compound, system, method, remark, reaction enthalpy ΔH at T = 298 K [eV]
the reaction PtCl2(CO)2(g) + Si2H6(g) → PtSi(s) + SiCl2(g) + 2 CO(g) + 3 H2(g), -, ωB97M(2) with measured sublimation enthalpies and rev-vdW-DF2's formation energy of the solid, the same calculation in ωB97M-V missed its lab check, -1.34
reaction Ru(EtCp)(dmpd)(g) + chd(g) → Ru(s) + cyclo[C(CHCH3)CHCHCHCH](g) + cyclo[CH2CH2CH2CH2CHCH](g) + 2 CH3CCH(g) + 1/2 C2H4(g), "chd: 1,3-cyclohexadiene, dmpd: 2,4-dimethylpentadienyl", ωB97M(2) with measured sublimation enthalpies, the same calculation in ωB97M-V missed its lab check, 3.98
reaction Mo(CH2CHCH2)Cp(CO)2(g) + 9 O2(g) → Mo(s) + 10 CO2(g) + 5 H2(g), -, CCSD(T) with measured sublimation enthalpies, -, -39.48
the reaction 2 Ru(dmbd)(CO)3(g) + 3/2 Si2H6(g) → Ru2Si3(s) + 6 C2H2(g) + 6 CO(g) + 17/2 H2(g), "dmbd: 2,3-dimethylbutadiene", ωB97M(2) with measured sublimation enthalpies and rev-vdW-DF2's formation energy of the solid, the same calculation in ωB97M-V missed its lab check, 14.46
reaction MoF6(g) + 7/2 SiH3N(CH3)2(g) → MoSi2(s) + 3/2 SiF4(g) + 7/2 CH3NCH2(g) + 7 H2(g), -, CCSD(T) with measured sublimation enthalpies and rev-vdW-DF2's formation energy of the solid, -, -6.50
the reaction Rh(cod)Cp(g) + 13 HCOOH(g) → Rh(s) + 26 CO(g) + 43/2 H2(g), "cod: 1,5-cyclooctadiene", ωB97M-V with measured sublimation enthalpies, this method missed its lab check, 19.98
reaction Ti(CH3)2Cp2(g) + 7/2 [AlCl3]2(g) + 17/2 H2(g) → Al3Ti(s) + 2 AlCp(g) + 2 Al(CH3)Cl2(g) + 17 HCl(g), -, ωB97M-V with measured sublimation enthalpies and rev-vdW-DF2's formation energy of the solid, this method missed its lab check, 22.95
reaction Ir(C2H4)2Cp(g) + 9/2 N2H4(g) → Ir(s) + 9 HCN(g) + 11 H2(g), -, CCSD(T) with measured sublimation enthalpies, -, 5.51